Simulation summary

[r2SCAN+rVV10] LiCdTeI (space group R3m, No. 160): V_zz at the Li nucleus = -0.055 ×10²¹ V/m², η_Q(Li) = 0.00, magnitude of e²qQ/h at the Li site = 0.053 MHz, highest-frequency Li NQR line = 0.027 MHz, V_zz at the Cd nucleus = 9.79 ×10²¹ V/m², η_Q(Cd) = 0.00
[DFT (r2SCAN)] LiSrAsS3 (space group P2_1/c, No. 14): formation enthalpy = -1.30 eV atom⁻¹
[DFT (r2SCAN)] MoNiIr2 (space group I4/mmm, No. 139): 4d-projected local density of states at the Fermi level per eV per molybdenum atom = 0.50, 3d-projected local density of states at the Fermi level per eV per nickel atom = 1.15, 5d-projected local density of states at the Fermi level per eV per iridium atom = 0.76
[DFT (r2SCAN)] RbKBeH4 (space group Cmcm): avg. Bader charge (Rb) = 0.82 e, avg. Bader charge (K) = 0.83 e, avg. Bader charge (Be) = 1.61 e, avg. Bader charge (H) = -0.81 e